First-principles data

DFT (r2SCAN) predicts that an H atom (neighbours Zn at 1.68 Å (which has 3 O), In at 1.87 Å (4 O); nearest O at 2.56 and 2.61 Å) at an O vacancy holding one H (charge -1; as H on metal; the missing O was bonded to 2 In, 1 Ga and 1 Zn; nearest metals In at 1.7 Å, Ga at 1.8 Å, Zn at 2.3 Å, In at 2.5 Å and Zn at 3.8 Å) in amorphous In-Ga-Zn-O (In:Ga:Zn = 4:1:1) (remark: such values missed their lab check, which had only other elements; a learned potential made the glass; metals trap two of the electrons, and in HSE06 such forms are almost never as stable as charge +1) has a ²H QCC (C_Q) of 0.084 MHz and a quadrupole asymmetry parameter η of 0.05. rev-vdW-DF2//r²SCAN+rVV10 predicts that atomic N adsorbed on α-cristobalite SiO2(101) with 4.9 Cl per nm² (coverage 0.61 per nm², reacted: NCl (with Cl from the surface, on Si)) (remark: not checked against measurements; other products may be lower) has an energy of reactive adsorption from the gas phase, negative for exothermic adsorption of -1.83 eV. PBEsol ΔSCF on HSE06 geometries gives an Al atom (bonded to 4 O at 1.73 to 1.83 Å; 2.3 Å from the defect's centre; 2.1 Å into the amorphous Al2O3 from the interface at the Ga face (0001) of GaN) at an O vacancy with added 2 H (charge +4; 1.7 Å into the amorphous Al2O3 from the interface at the Ga face (0001) of GaN) in a stack of Al2O3 layer on the (0001) surface of GaN (remark: atoms' shifts narrowly missed their lab check; one small model of the interface; the glass has partly ordered; includes a wider rearrangement of the stack; the passivant doesn't stay bonded at the defect; the frozen core made Al's shifts 12% off in test molecules) an Al 2p chemical shift from the average binding energy in the bulk-like region of the amorphous Al2O3 in the absence of the defect of 1.71 eV, an initial-state contribution to the Al 2p core-level shift relative to the mean line position inside defect-free amorphous Al2O3 of 1.79 eV and a total minus initial-state Al 2p BE shift, both measured from the mean line inside the amorphous Al2O3 with the defect absent of -0.08 eV. HSE06 on r²SCAN geometries predicts that a Zn atom (bonded to 5 O; 3.04 Å from the defect) at an O vacancy (charge +2; the missing O was bonded to 2 Ga and 1 Zn; nearest metals Zn at 2.8 Å, Ga at 2.9 Å, Ga at 3.0 Å, Zn at 3.0 Å and Ga at 3.3 Å) in amorphous Ga-Zn-O with Ga:Zn = 1:2 (remark: such values missed their lab check; a learned potential made the glass; includes a lasting rearrangement of the glass; the sign means little, as η is near 1) has a QCC C_Q for Zn-67 of 16.3 MHz. harmonic transition-state theory on RPBE//rev-vdW-DF2 predicts that the reaction Mo(CH2CHCH2)Cp(CO)2* → Mo(CH2CCH2)Cp(CO)2* + H* on Mo(321) precovered with 10.8 NH per nm² (periodic surface cell of 1.67 square nanometres) (remark: may be too fast, as any rise to the separated fragments isn't counted) has a log10 γ (reaction probability per gas-phase collision with the surface, no blocking by the layer, 300 °C) of -20.1. LAK ΔSCF on r²SCAN geometries gives a Zn atom (neighbours O at 1.93, 1.95 and 2.03 Å; H at 1.64 Å; nearest metal Zn at 2.58 Å; 1.64 Å from the defect) at interstitial H (charge -1; as H on metal; nearest metals Zn at 1.6 Å, Zn at 1.7 Å, Zn at 3.1 Å, Zn at 3.5 Å and Ga at 3.5 Å) in amorphous Ga-Zn-O with Ga:Zn = 1:5 (remark: not checked against measurements; a learned potential made the glass; usually not the lowest form at this charge; includes a lasting rearrangement of the glass; without the cell's charged background, about 0.2 eV higher per unit of positive charge) a core-electron binding energy shift ΔCEBE of Zn 2p from the Zn mean in the defect-free film of -0.05 eV. LAK + defect scattering theory predicts that Cl on Si's site near Si on Ti's site in Ti5Si3 (P63/mcm) (replacing one 4d Ti atom) (remark: not checked against measurements; only the initial slope, as a whole at.% may add far less; probably only metastable against splitting into two defects) has a direction-averaged residual resistivity per atomic percent in the dilute limit of 97.4 μΩ cm per at.%. RPBE//rev-vdW-DF2 gives surface AlH(CH3)2 splitting into AlH(CH3) and CH3, all adsorbed, on Al/Sc-terminated Al3Sc(111) precovered with 5.2 I per nm² (periodic surface cell of 1.16 square nanometres) (remark: an adsorbed state may be short-lived; only an estimate, as no saddle converged) an ETS − EIS, with the adsorbed reactant as initial state of 1.06 eV. binary-encounter-Bethe (BEB) theory on G0W0 levels//ωB97X-D3(BJ) gives gaseous SiClI3 (name: chlorotriiodosilane) (remark: this method missed its lab check) a maximum total ionisation cross section by electron impact of 22.6 Å². transition-state theory on r²SCAN+rVV10 predicts that the etch step *WF5 + *F → WF6(g) (the W is an adatom, and takes F from the terrace) on W(110) with 0.9×10¹⁴ F/cm² on its terrace (in-plane supercell area: 1.13 nm2) (remark: not checked against measurements; a higher saddle may lie on the way; its electronic state is in doubt; the initial surface has a lower form; the path was followed in a higher electronic state; the products lie above the transition state; the saddle may be that of another motion) has a log10(k/s⁻¹) for barrier crossing at 25 °C of -20.9, a log10(k/s⁻¹) for barrier crossing at 250 °C of -6.4 and a log10(k/s⁻¹) for barrier crossing at 600 °C of 1.4. PBEsol (partly with r²SCAN force constants) + T-matrix and Boltzmann transport gives a Si_i center in c-In2O3 (net charge +4 per defect, number density 1 x 10^20/cm^3, scattering by free charge carriers excluded) (remark: the same calculation in r2SCAN missed its lab check on dopants that give free carriers; the defect's scattering is probably a little low) a kL (T = 200 K) of 11.3 W m-1 K-1, a kL (T = 400 K) of 6.44 W m-1 K-1 and a kL (T = 600 K) of 4.75 W m-1 K-1. RPBE + transition-state theory with a kT/h prefactor gives a Si dangling bond (backed by three C) near the interface of SiO2 on the polar faces of 4H-SiC (0.8 Å into the 4H-SiC from interface 1, the Si face, (0001), of 4H-SiC against SiO2, total charge 0, reaction: Si-H → bare Si + H on a nearby anion) (remark: one path at one site in one model; the same calculation in HSE06 missed its lab check) a decadic logarithm of the forward rate constant in 1/s, corrected for zero-point energy, at 125 °C of -21.7 and a decadic logarithm of the forward rate constant in 1/s, corrected for zero-point energy, at 400 °C of -7.3. HSE06 on r²SCAN geometries gives Si_P at the In core of the perfect 60° dislocation in InP (No. 216) (Burgers vector 1/2⟨110⟩, line along ⟨110⟩, glide plane (111), core structure: glide set, with a 5/7 ring and a single period, one defect per 16.7 Å of line) (remark: the same calculation in r2SCAN missed its lab check in Si; includes the potential of a charged line, which depends on the cell) an Eb to the dislocation (Eb > 0 attractive), EF − E_VBM = 0.24 eV of 0.93 eV and an Eb to the dislocation (Eb > 0 attractive), EF − E_VBM = 1.2 eV of 0.73 eV. HSE06 on r²SCAN geometries predicts that an O atom (bonded to 3 Ga at 1.86 to 1.94 Å) (the lower in coupling of 2 such) in amorphous Ga2O3 (defect-free, quenched sample 6) (remark: such values missed their lab check; a learned potential made the glass) has a ¹⁷O NMR quadrupolar coupling parameter C_Q of 5.49 MHz. DFT (r2SCAN) predicts that sodium diffusing interstitially in Mo2N (No. 141) has a Bader charge of Na in the lowest-energy configuration of 0.73 e, a magnetic moment of Na in the lowest-energy state of 0 Bohr magnetons, a relaxation volume in the lowest-energy state of 19.3 Å3, a d_min(Na-N) in the lowest-energy configuration of 2.31 Å and a d_min(Na-Mo) in the lowest-energy configuration of 2.31 Å. DFT (r2SCAN) gives ZnSe (F-43m) with Cl on 6.25% of the Se sites (1.4×10²¹ cm⁻³) (periodic array of neutral dopants, at the undoped r2SCAN lattice, no spin-orbit coupling) (remark: the same calculation in HSE06 missed its lab check) a calculated ΔEg on doping (host-like band edges) of -0.042 eV. DFT (r2SCAN) gives an O atom (bonded to 2 In and 1 Zn; 3.10 Å from the defect) at an O vacancy with one H 2.5 Å away (charge -1; as H on metal; the missing O was bonded to 3 In; the metals nearest to the vacant site are In at 1.9 Å, In at 2.2 Å, In at 2.4 Å, In at 2.5 Å and Ga at 3.6 Å) in amorphous In-Ga-Zn oxide (In:Ga:Zn = 5:1:6) (remark: not checked against measurements; a learned potential made the glass; it may ionize in a larger cell; metals trap two of the electrons, and in HSE06 such forms are almost never as stable as charge +1; includes a lasting rearrangement of the glass; without the cell's charged background, about 0.2 eV higher per unit of positive charge; with the core hole its sign may differ) an initial-state chemical shift of the O 1s binding energy from its mean in the defect-free film of -0.42 eV and a change in the atom's initial-state O 1s binding energy on introducing the defect of 0.04 eV. B3LYP-D4/C-PCM with no outer waters predicts that Sc(C5H7O2)(OH)(H2O)3⁺ (aq) (octahedral, singlet, ligand bound by 2 carbonyl O; ligand, in any protonation state: acetylacetonate) has an O-H bond distance (most positive H) of 0.971 Å, a zero-point vibrational energy (ZPVE) of 511.8 kJ mol⁻¹ and a CN_Sc of 6. DD-r²SCAN predicts that a H_i center in tungstenite (WS2) (No. 194) (total magnetization (μB): 0 for q = +1, 1 for q = 0, metastable minimum for q = +1) (remark: one vibration describes it poorly; from an extrapolated curve; such values missed their lab check) has an electron–phonon coupling strength (Huang–Rhys factor) in charge state 0, from the geometry of charge state +1 of 11. hybrid DFT (HSE06) predicts that a Nb_Zr center in ZrSiO4 (No. 141) (remark: this method missed its lab check on levels) has a PL FWHM (300 K, hole capture, initial charge 0) of 0.72 eV. DD-RSH-CAM gives a Ta_i center in Si2CN4 (No. 41) a shortest Ta–N bond length, q = +4 of 2.09 Å, a shortest Ta–N bond length, q = +3 of 1.95 Å, a shortest Ta–N bond length, q = +2 of 2.02 Å, a shortest Ta–N bond length, q = +1 of 2.03 Å, a shortest Ta–N bond length, q = 0 of 2.06 Å and a shortest Ta–C bond length, q = -1 of 2.08 Å. r²SCAN+rVV10 predicts that a freestanding (201)-oriented antipolar Pbca Hf0.5Zr0.5O2 thin film with a thickness of 12 cation layers (indexing cell: 10.0 × 5.2 × 5.1 Å, cation order: alternating Hf/Zr planes, adsorbates: none) (remark: not checked against measurements) has an effective coordination number in cation layer 1 from the surface, averaged over both faces of 4.8, an effective coordination number in cation layer 2 from the surface, averaged over both faces of 6.5, an effective coordination number in cation layer 3 from the surface, averaged over both faces of 6.8, an effective coordination number in cation layer 4 from the surface, averaged over both faces of 6.8, an effective coordination number in cation layer 5 from the surface, averaged over both faces of 6.8 and an effective coordination number in cation layer 6 from the surface, averaged over both faces of 6.9. r²SCAN+rVV10 gives the band of the scissor of CH2 bonded to C and N (mixed with the antisymmetric deformation of CH3 bonded to N; antisymmetric deformation of CH3 bonded to C; one mode per cell) at the reacting site after the step N-Hf(NH2)(NEtMe)2* + NH3 → N-Hf(NH2)2(NEtMe)* + HNEtMe (earlier: Hf(NEtMe)4 binds at N-H and loses NEtMe as HNEtMe, then NH3 replaces the grafted group's NEtMe with NH2, releasing HNEtMe) on NH2/NH-terminated β-Si3N4(0001) (6.0 NH2 nm⁻², 6.0 NH nm⁻²) (slab model with a cell area of 1.5 nm²) (remark: not checked against measurements; the product may have lower forms) an IIR per cell (E ⊥ surface) of 0.0 km/mol. rev-vdW-DF2 on r²SCAN+rVV10 geometries gives the reaction Ti-O + CH3OH → Ti-OCH3 + H-O of one molecule with one Ti-O bond in amorphous TiO2 (at one 2.08 Å bond picked for a low transition state, with the attacked Ti bonded to 5 O, and the leaving O to 2 Ti at an angle of 143° to the bond) (remark: the same calculation in r2SCAN+rVV10 missed its lab check on reaction energies; a learned potential made the glass; other bonds change too; the search is unsure in glasses with a metal; the attacked bond doesn't fully break) a ΔE_rxn (vs. free molecule + empty glass, negative = favourable) of 0.09 eV. r²SCAN+rVV10//rev-vdW-DF2 predicts that atomic O adsorbed on Rh(111) precovered with 1.9 (MeCp) per nm² (periodic surface cell of 1.57 square nanometres) (remark: the same calculation in rev-vdW-DF2 missed its lab check on clean surfaces; the slab's lower magnetic state isn't used; the clean surface's cell may differ in width) has a weakening of adsorption relative to the clean surface (positive if weaker) of 0.04 eV. HSE06 ΔSCF on r²SCAN+rVV10 geometries gives a surface Si atom (bonded to 3 C, and to Cl of the adsorbate; 0.1 Å below the adsorbate-free surface's top heavy atom; Si-C 1.78 to 1.87 Å, Si-adsorbate Cl 2.21 Å) beside intact adsorbed HfCl4 on clean (11-20) surface of the 4H polytype of SiC (0.93 nm⁻² coverage) (remark: its lab check passed, but had no case like this) a Si 2p3/2 binding energy (referenced to the vacuum level of the adsorbate-free surface, calibrated to one measured line) of 106.33 eV and a Si 2p3/2 CLS relative to the substrate component of 0.77 eV. DFT (r2SCAN) predicts that an O vacancy holding one H in amorphous In-W oxide (In:W = 5:1) (charge +1, with H bonded to In at 1.88 Å, In at 2.03 Å, In at 2.33 Å, and 2.63 Å from the nearest O) (remark: a learned potential made the glass; this method's wavenumbers just missed their lab check) has a highest H vibrational frequency in the harmonic approximation of 1376 cm^-1 and a net charge on H by Bader partitioning of -0.47 e. r²SCAN+rVV10 predicts that one S atom on free-standing graphene with a six-atom hole (one ring) whose 6 rim atoms each carry one F (at the saddle point for passage through the sheet) has a distance from the midplane of the sheet of 1.63 Å, an atoms-in-molecules (Bader) charge of the sulfur atom of -0.01 e, a magnetic moment in the PAW sphere of S of 0.00 Bohr magnetons, a minimum interatomic distance d_min between guest sulfur and the sheet's carbon of 1.75 Å, a maximum displacement of the membrane atoms of 1.96 Å and a sheet distortion energy ΔE_dist of 3.94 eV. PBEsol ΔSCF on r²SCAN+rVV10 geometries predicts that a C atom (in C11H24N3Zr; bonded to 3 H and N; one of 6 alike) of reacted ZrCp(NMe2)3 (turned into C11H24N3Zr (with H from the slab, on Ga and O)) on amorphous InGaZnO4 with 6.9 OH per nm² (coverage 0.86 per nm²) (remark: not checked against measurements; one small patch, and a learned potential made the glass; the surface is metastable, as it has a lower form; other products may be lower) has a ΔBE(C 1s) relative to C bound to 3 H and N in CpZr(NMe2)3 vapor of 0.23 eV. rev-vdW-DF2 gives subsurface F interstitial at the Al-terminated RuAl(100) surface (weakest-bound of 4 F_ads per cell (5.6 nm⁻²) taken to its lowest-energy F_sub site ≤ 2.15 Å deep, the rest remaining F_ads) (remark: this method missed its lab check on pure metals; metastable, as a structure with another adatom moved lies lower; reference state: has an imaginary mode, so a lower structure may lie near) a relative energy (on-surface fluorine taken as zero) of 4.97 eV. rev-vdW-DF2//r²SCAN+rVV10 gives the ligand transfer F* + Hhfac → hfac* + HF, which hands hfac to a top Zr atom (originally bonded to 6 F) on a-ZrF4 (in-plane supercell area: 1.39 nm2) (remark: r2SCAN+rVV10 missed its lab check on barriers; one site of one small amorphous model; the saddle may be that of another motion) an intrinsic activation energy (relative to the adsorbed reactant) of 0.68 eV, a transition-state energy vs. reactants at infinite separation of -0.19 eV and an activation energy of the reverse reaction, measured from the adsorbed products of 0.11 eV. hybrid DFT (HSE06) gives an Ag_Ti center in tetragonal SrTiO3 (charge 0, spin 1/2, about C1 symmetry, nucleus: O with 1 Ag at 1.97 Å, 1 Ti at 2.03 Å and 3 Sr at 2.60 to 2.77 Å, 1.97 Å from the atom with the most spin) (remark: this charge is never the stable one; some of the distortion may be the host's own) a smallest-magnitude principal value of the ¹⁷O hyperfine tensor of -7.66 MHz, a ¹⁷O HFC principal value Aii (second largest in magnitude) of -7.72 MHz, a principal component of A(¹⁷O) with the largest absolute value of -30.3 MHz and an A_iso^core(¹⁷O) of 5.79 MHz.